DFT results

Formula; Symmetry; Case; Functional; Remark; Average distance from each atom to its closest neighbor [Å]
Si₃Al₅; No. 65; in the unit cell of Ga₃Al₅; r²SCAN; doubtful: the k-mesh, or the interpolation on it, may be too coarse; 2.778